DFT results

HISS predicts that C on O's site in monoclinic HfO2 in P21/c (on the O site with 4 Hf neighbours at a mean 2.20 Å, net spin 1 μB at charge +1 and 0 μB at charge 0, in a metastable form at charge +1) (remark: one charge is never the lowest (negative U); the host also self-traps holes; such barriers missed their lab check, and real ones can be far lower) has a classical h⁺ capture barrier (CCD curve crossing, q_initial = 0) of 1.02 eV and a Marcus barrier for valence-band hole capture by the 0 charge state of 0.94 eV.